First-principles data

| formula | space group | case | functional | remark | result |
|---|---|---|---|---|---|
| lanthanum lead niobium oxide LaPb$_2$NbO$_6$ | #38 | - | vdW-DF | - | directional harmonic mean hole mass ⟨1/m$_h$*⟩⁻¹ 0.957 m_0 |
| octalithium plumbate | #148 | - | LDA | doubtful | directional harmonic mean hole mass ⟨1/m$_h$*⟩⁻¹ 1.488 m_0 |
| MgCd2Se2Te | P3m1 | - | PBE | - | directional harmonic mean hole mass ⟨1/m$_h$*⟩⁻¹ 0.279 m_0 |
| La2PbHfO6 | R-3 | - | r2SCAN+rVV10 | - | directional harmonic mean hole mass ⟨1/m$_h$*⟩⁻¹ 0.897 m_0 |
| WMoS2Se2 | P-6m2 | +1.5% uniaxial strain along [1-100] | LDA | - | directional harmonic mean hole mass ⟨1/m$_h$*⟩⁻¹ 0.727 m_0 |
| AgBiSeTe | #160 | biaxial ε$_∥$ = +1.2%, (11$\bar{2}$0) plane | revPBE+D3(BJ) | - | directional harmonic mean hole mass ⟨1/m$_h$*⟩⁻¹ 0.265 m_0; E(ε) − E(0) 0.436 meV per atom; direction-averaged in-plane stress σ$_{ip}$ (positive for tension) 0.194 GPa |
| Al$_4$SSe$_3$ | #156 | - | PBE+D3 | - | directional harmonic mean hole mass ⟨1/m$_h$*⟩⁻¹ 0.509 m_0 |
| PbSrTi2O6 | P4/mmm | at 5 GPa | r²SCAN | - | directional harmonic mean hole mass ⟨1/m$_h$*⟩⁻¹ 0.498 m_0 |
| AgO$_5$SeV | #57 | biaxial ε$_∥$ = +1.5%, (100) plane | PBEsol | - | directional harmonic mean hole mass ⟨1/m$_h$*⟩⁻¹ 3.906 m_0; E(ε) − E(0) 2.584 meV per atom; direction-averaged in-plane stress σ$_{ip}$ (positive for tension) 2.245 GPa |
| indium gallium sulfide InGaS$_2$ | #186 | - | PBE+D3(BJ) | - | directional harmonic mean hole mass ⟨1/m$_h$*⟩⁻¹ 0.308 m_0 |
| indium gallium oxide InGa$_3$O$_6$ | #8 | at 6 GPa | PBEsol | doubtful | directional harmonic mean hole mass ⟨1/m$_h$*⟩⁻¹ 0.854 m_0 |
| InB5N3P3 | Amm2 | - | r2SCAN+D3(BJ) | - | directional harmonic mean hole mass ⟨1/m$_h$*⟩⁻¹ 0.188 m_0 |
| calcium titanium tin oxide Ca$_2$TiSnO$_6$ | #38 | - | r²SCAN | - | directional harmonic mean hole mass ⟨1/m$_h$*⟩⁻¹ 1.481 m_0 |
| Ga$_2$InLa$_2$N$_7$Sc$_2$ | #44 | lattice parameters set to Y$_2$Sc$_2$InGa$_2$N$_7$ values | r²SCAN | doubtful | directional harmonic mean hole mass ⟨1/m$_h$*⟩⁻¹ 0.575 m_0 |
| thortveitite-type Mg2As2O7 | C2/m | - | r²SCAN | - | directional harmonic mean hole mass ⟨1/m$_h$*⟩⁻¹ 1.419 m_0 |
| yttrium gallium aluminum nitride YGaAl$_4$N$_6$ | #8 | biaxial ε$_∥$ = +4.5%, (100) plane | PBE | - | directional harmonic mean hole mass ⟨1/m$_h$*⟩⁻¹ 1.331 m_0 |
| MgSO4 | Cmcm | +5.4% shear strain between [010] and [100] | PBE | doubtful | directional harmonic mean hole mass ⟨1/m$_h$*⟩⁻¹ 2.286 m_0 |
| high-temperature clinoenstatite (magnesium metasilicate) | #15 | biaxial ε$_∥$ = +0.75%, (001) plane | PBE | doubtful | directional harmonic mean hole mass ⟨1/m$_h$*⟩⁻¹ 3.592 m_0 |
| zirconium platinum sulfide ZrPtS$_4$ | #12 | - | rVV10 | - | directional harmonic mean hole mass ⟨1/m$_h$*⟩⁻¹ 0.852 m_0 |
| cadmium magnesium selenide Cd$_4$MgSe$_5$ | #119 | - | PBEsol+D3(BJ) | - | directional harmonic mean hole mass ⟨1/m$_h$*⟩⁻¹ 0.252 m_0; Voigt–Reuss–Hill shear modulus 13.98 GPa; VRH-averaged elastic modulus E 38.69 GPa; elastic modulus C$_{11}$ 79.35 GPa; elastic modulus C$_{12}$ 38.11 GPa |
| SnZrO3 | Pm-3m | on the lattice of PbZrO3 | LDA | - | directional harmonic mean hole mass ⟨1/m$_h$*⟩⁻¹ 0.372 m_0; Voigt–Reuss–Hill shear modulus 79.07 GPa; VRH-averaged elastic modulus E 206.4 GPa; elastic modulus C$_{11}$ 345.7 GPa; elastic modulus C$_{12}$ 91.91 GPa |
| Mg$_5$S$_4$Se$_4$Zn$_3$ | #8 | lattice parameters set to Cd$_5$Zn$_3$S$_4$Se$_4$ values | PBEsol | - | directional harmonic mean hole mass ⟨1/m$_h$*⟩⁻¹ 0.503 m_0 |
| I$_2$SSb$_2$Se | #11 | ε_[001] = -0.8%, uniaxial | PBE+D3(BJ) | doubtful | directional harmonic mean hole mass ⟨1/m$_h$*⟩⁻¹ 0.683 m_0 |
| Ge$_8$SSe$_7$ | #8 | ε = -2.25% along [010], all other strain components zero | LDA | doubtful | directional harmonic mean hole mass ⟨1/m$_h$*⟩⁻¹ 0.361 m_0 |